DFT results

Al3 N2 P1 [#44], -0.8% equibiaxial strain in (001) | r²SCAN | distance from Al to its farthest first-shell neighbor 1.947 Å | out-of-plane strain ε⊥ for the (001) orientation 0.884 %
gold aluminum sulfide AuAlS2 [#15], -0.75% equibiaxial strain in (001) | r²SCAN | distance from Al to its farthest first-shell neighbor 2.475 Å | out-of-plane strain ε⊥ for the (001) orientation 0.801 %
CuAl2Se3I [Cm], at 8 GPa | r²SCAN | distance from Al to its farthest first-shell neighbor 2.482 Å | relative change in volume ΔV/V0 -12.67 %
Al1 B1 N1 P1 [#26], +3% equibiaxial strain in (100) | r²SCAN | distance from Al to its farthest first-shell neighbor 1.920 Å | out-of-plane strain ε⊥ for the (100) orientation -1.313 %
ordered AlTe0.75Se0.25At [#1], pressure: 0.5 GPa | HSE06+D3 | distance from Al to its farthest first-shell neighbor 2.681 Å | relative change in volume ΔV/V0 -5.943 %
Al1 B2 N3 [#44], uniaxially strained by -1.5% along [010] | r²SCAN | distance from Al to its farthest first-shell neighbor 1.854 Å | mean ε_trans 0.298 %
InAlPSb [Pmm2], at 2 GPa | r²SCAN | distance from Al to its farthest first-shell neighbor 2.614 Å | relative change in volume ΔV/V0 -2.990 %
MgLuAlO4 [Imma], +1% uniaxial strain along [010] | r²SCAN | distance from Al to its farthest first-shell neighbor 2.012 Å | mean ε_trans -0.259 %
InAlSTe [Pm], +1% biaxial strain in the (001) plane | GGA-PBEsol | distance from Al to its farthest first-shell neighbor 2.717 Å | out-of-plane strain ε⊥ for the (001) orientation -0.455 %
Ru2PtAl3 [Cmmm] | r²SCAN | distance from Al to its farthest first-shell neighbor 3.064 Å
In2GaAlSb3As [P1], +1% biaxial strain in the (001) plane | r²SCAN | distance from Al to its farthest first-shell neighbor 2.693 Å | out-of-plane strain ε⊥ for the (001) orientation -0.999 %
ordered Sc0.25Ga0.25Al0.5N [#65], +1% equibiaxial strain in (100) | r²SCAN | distance from Al to its farthest first-shell neighbor 2.128 Å | out-of-plane strain ε⊥ for the (100) orientation -0.419 %
Zr2Fe2Al intermetallic [#71], uniaxially strained by -3% along [100] | r²SCAN | distance from Al to its farthest first-shell neighbor 2.506 Å | mean ε_trans 1.143 %
Al1 Ga1 O2 S2 Zn1 [#5], +1% equibiaxial strain in (001) | HSE | distance from Al to its farthest first-shell neighbor 1.780 Å | out-of-plane strain ε⊥ for the (001) orientation -0.574 %
θ-alumina [#12], +1% equibiaxial strain in (001) | r²SCAN | distance from Al to its farthest first-shell neighbor 2.014 Å | out-of-plane strain ε⊥ for the (001) orientation -0.473 %
ordered InAl0.5Ga0.5Se3 [#1], pressure: 2 GPa | r²SCAN | distance from Al to its farthest first-shell neighbor 2.434 Å | relative change in volume ΔV/V0 -5.933 %
MgAgAl4 intermetallic [#12], +0.8% equibiaxial strain in (001) | r²SCAN | distance from Al to its farthest first-shell neighbor 3.060 Å | out-of-plane strain ε⊥ for the (001) orientation -0.858 %
ordered In0.2Al0.8N [#44] | r²SCAN | distance from Al to its farthest first-shell neighbor 1.921 Å
Al1 As2 Ga2 N1 [#44], uniaxially strained by +1.5% along [100] | r²SCAN | distance from Al to its farthest first-shell neighbor 2.037 Å | mean ε_trans -0.404 %
ScInAl2N4 [P2/m], at 2 GPa | r²SCAN | distance from Al to its farthest first-shell neighbor 2.103 Å | relative change in volume ΔV/V0 -0.848 %
ordered AlAs0.6Sb0.4 [#44], +3% equibiaxial strain in (001) | r²SCAN | distance from Al to its farthest first-shell neighbor 2.702 Å | out-of-plane strain ε⊥ for the (001) orientation -2.960 %
ordered Al0.5Sc0.5N [#12], +3% equibiaxial strain in (100) | r²SCAN | distance from Al to its farthest first-shell neighbor 2.306 Å | out-of-plane strain ε⊥ for the (100) orientation -0.991 %
Ni2Al intermetallic [#36], pressure: 2.5 GPa | r²SCAN | distance from Al to its farthest first-shell neighbor 2.567 Å | relative change in volume ΔV/V0 -1.380 %
Al2 B1 P3 [#44] | GGA-PBEsol | distance from Al to its farthest first-shell neighbor 2.369 Å
C54 RuAl2, +1% equibiaxial strain in (100) | r²SCAN | distance from Al to its farthest first-shell neighbor 2.748 Å | out-of-plane strain ε⊥ for the (100) orientation -0.490 %
Al6 As1 P5 [#21], uniaxially strained by +0.8% along [010] | r²SCAN | distance from Al to its farthest first-shell neighbor 2.436 Å | mean ε_trans -0.258 %
ordered AlSi0.25Ge0.75P [#8], +1% equibiaxial strain in (001) | r²SCAN | distance from Al to its farthest first-shell neighbor 2.520 Å | out-of-plane strain ε⊥ for the (001) orientation -0.529 %
aluminum niobate (AlNbO4) [#65] | HSE | distance from Al to its farthest first-shell neighbor 1.947 Å
In2AlGaB2N6 [P1], at 1.5 GPa | r²SCAN | distance from Al to its farthest first-shell neighbor 1.955 Å | relative change in volume ΔV/V0 -0.943 %
silver aluminum telluride (AgAlTe2) [#31], -0.8% equibiaxial strain in (100) | r²SCAN | distance from Al to its farthest first-shell neighbor 2.739 Å | out-of-plane strain ε⊥ for the (100) orientation 0.787 %
Al1 Ga1 N1 P1 [#26], pressure: 3 GPa | r²SCAN | distance from Al to its farthest first-shell neighbor 1.887 Å | relative change in volume ΔV/V0 -2.233 %
Al6 As5 P1 [#21] | r²SCAN | distance from Al to its farthest first-shell neighbor 2.458 Å